a shorted capacitor of wurtzite ZnO (0001) between O-ended IrO2(101) electrodes, 8 cation planes thick, rutile IrO2 strained to fit the film, abrupt single-domain model, planes counted from the interface that the polarization points away from by r2SCAN+rVV10 (remark: not checked against measurements) -> out-of-plane polar displacement of cations relative to anions in cation layer 7 0.60 angstrom, out-of-plane polar displacement of cations relative to anions in cation layer 8 0.61 angstrom
CO$_{2}$ adsorbate on the Al/Ru-terminated RuAl(110) facet by optB88-vdW//rev-vdW-DF2 (remark: the same calculation in rev-vdW-DF2 missed its lab check) -> adsorbate binding energy (negative = attractive) -0.65 eV, formation energy relative to H$_{2}$O(g), CH$_{4}$(g) and H$_{2}$(g) 1.22 eV
the reaction (CH3)2NNH2* → N(CH3)2* + NH2* on Ru(0001) precovered with 2.5 acac per nm², 1.59 nm² cell, acac: acetylacetonate by rev-vdW-DF2 (remark: this method missed its lab check on clean surfaces' barriers; the clean surface's cell may differ in width) -> E$_{TS}$(covered) − E$_{TS}$(clean), both relative to the gas phase 0.86 eV
the reaction Si2H6* + Cl* → SiH3SiH2* + HCl* on Si-terminated NbSi2(10-12) precovered with 9.1 Cl per nm², 1.53 nm² cell by r2SCAN+rVV10//rev-vdW-DF2 (remark: the same calculation in rev-vdW-DF2 missed its lab check on clean surfaces' barriers; the surface itself rearranges; the layer rearranges into a lower form than its reference; an adsorbed state may be short-lived; it may split as it lands; the layer rearranges into a higher form than its reference, and a lower one may exist; the layer has a lower arrangement that the search missed; the barrier may be too high, as the path starts above the reactants' lowest state; the search may have missed a lower arrangement of the layer; may include a further rebuilding of the surface) -> E$_{act}$ vs. separately adsorbed reactants 2.47 eV
the reaction MoHCp(CO)3* + O* → MoHCp(CO)2* + CO2* on Mo(110) precovered with 11.4 O per nm², 1.75 nm² cell by r2SCAN+rVV10//rev-vdW-DF2 (remark: the same calculation in rev-vdW-DF2 missed its lab check on clean surfaces' barriers; the layer has a lower arrangement that the search missed; the barrier may be far too high, as the path may not begin at the reactant's lowest pose; the layer rearranges into a higher form than its reference, and a lower one may exist; the clean surface's cell may differ in width; the clean surface's value is doubtful) -> E$_{TS}$(covered) − E$_{TS}$(clean), both relative to the gas phase 4.55 eV
monoclinic HfO$_{2}$($\bar{1}$11) fluorinated to 18.3 F atoms/nm², surface Hf atom (bonded to 3 O and 4 F, and to S of the adsorbate; 2.1 Å below the adsorbate-free surface's top heavy atom) beside intact adsorbed H2S, coverage 0.76 per nm² by HSE06 ΔSCF on r2SCAN+rVV10 geometries (remark: its lab check passed, but had no case like this; the surface is metastable, as it has a lower form; its calibration, in a metal, may not carry over; a bond of the surface opens; less sure for a transition metal in a compound) -> Hf 4f7/2 core-level binding energy (CLBE, from the surface's pre-adsorption vacuum level, aligned to one measured peak) 24.87 eV
bilayer of MoSiGeN4 (N-Si-N-Mo-N-Ge-N from the bottom) on MoSiGeN4 (N-Ge-N-Mo-N-Si-N from the bottom) in AbBcBbA BcCaCcB stacking, sites lettered from the bottom, anions in capitals by rev-vdW-DF2 (remark: not checked against measurements) -> E$_{VBM}$ − E$_{vac}$ (top side) -5.778 eV, E$_{CBM}$ w.r.t. the vacuum above the top surface -4.588 eV
wurtzite AlN [P63mc], C on N's site next to Ge on Al's site, charge +1, spin 1/2, about Cs symmetry, nucleus: C with 1 Ge at 1.89 Å and 3 Al at 1.97 to 2.10 Å, part of the defect and with the most spin by DD-PBE0 on HSE06 geometries -> A$_{iso}$(¹³C) 26.9 MHz, b(¹³C) (where A∥ = a + 2b) 55.6 MHz, Voronoi spin population of the atom 0.611 electrons
amorphous In-Zn oxide (In:Zn = 2:1), In atom (bonded to 6 O at 2.11 to 2.32 Å), defect-free, quenched sample 4 by HSE06 on r2SCAN geometries (remark: such values missed their lab check, which had only other elements; a learned potential made the glass) -> indium-115 quadrupolar coupling C_Q -196 MHz
a single In adatom on bare RuO2(110), unreacted with the surface by r2SCAN+rVV10 (remark: this method missed its lab check; the slab's magnetism may be an artefact) -> energy gain on adsorption of an isolated atom, E(slab) + E(free atom) − E(adatom/slab) 3.30 eV
dissociation of adsorbed (CH3)2NNH2 into adsorbed CH3N(CH2)NH2 and H on CO-precovered Ir(111) (7.8 CO per nm²), surface cell area 1.03 nm² by RPBE//rev-vdW-DF2 (remark: the layer rearranges into a higher form than its reference, and a lower one may exist; any barrier to entering the layer is left out) -> transition-state energy referenced to the vapour-phase reactant 2.34 eV
solid ScF$_{3}$ [Pm-3m], etch reaction ScF3(s) + NMe3(g) → ScF3(NMe3)(g) by HSE06-D3(BJ)//r2SCAN+rVV10 (remark: only r2SCAN+rVV10 has a lab check's verdict) -> overall ΔE per removed atom 2.06 eV
cubic Y2O3 [Ia-3], Ge on Y's site next to a vacancy of O, charge -2, spin 1/2, on the Y site with 6 O at a mean 2.28 Å, about C1 symmetry, nucleus: O with 4 Y at 2.19 to 2.32 Å, 3.43 Å from the atom with the most spin by PBEsol on HSE06 geometries -> ¹⁷O Fermi contact term -9.07 MHz, ¹⁷O anisotropic hfi parameter (A∥ − a)/2 -2.34 MHz, ¹⁷O quadrupole coupling constant -0.84 MHz, Voronoi spin population of the atom 0.033 electrons
bare W(110) substrate, ordered monolayer of the alcohol C10H5F17O (R-OH → RO* + ½ H2, R = 1H,1H,2H,2H-perfluorodecyl), 2.36 molecules per nm², 1 per cell by rev-vdW-DF2 (remark: this kind of calculation missed its lab check) -> z$_{max}$(molecules) − z$_{max}$(uncoated surface), excluding H atoms 10.4 angstrom
hydroxylated alpha-phase Al$_{2}$O$_{3}$ (0001) with 15.3 × 10¹⁴ bridging OH groups per cm², C atom (in a molecule with no bond to the surface; bonded to 2 H and 2 C; one of 2 alike) of intact adsorbed (benzene)(1,3-cyclohexadiene)ruthenium, coverage 0.73 per nm² by r2SCAN ΔSCF on r2SCAN+rVV10 geometries (remark: its lab check passed, but had no case like this) -> C 1s core-level binding energy (CLBE, from the surface's pre-adsorption vacuum level, aligned to one measured peak) 289.02 eV
missing Ge atom close to the HfO$_{2}$/Ge(001) heterointerface, 3.2 Å into the Ge from interface 1, the upper (001) face of Ge against HfO2, at a site bonded to 4 Ge by DFT-HSE06 (remark: one site in one model; a metastable level; includes a wider rearrangement of the stack; not converged with the cell's size; this method missed its lab check; includes rebonding) -> vertical charge transition level above the Ge VBM (charge 0 → -1) 0.65 eV, relaxation energy after the vertical transition from charge 0 to -1 0.27 eV, vertical charge transition level above the Ge VBM (charge -1 → 0) 0.38 eV, relaxation energy after the vertical transition from charge -1 to 0 0.00 eV, configuration coordinate displacement ΔQ for the 0/-1 transition 40.7 amu^½ Å